## Ca2Ni (space group Cmcm)
r2SCAN results
principal component of the electric field gradient at the nickel site: 1.04 ×10²¹ V/m²
ηQ(Ni): 0.46
absolute value of the nuclear quadrupole coupling constant of nickel: 4.08 MHz
maximum nickel nuclear quadrupole resonance (NQR) frequency: 2.11 MHz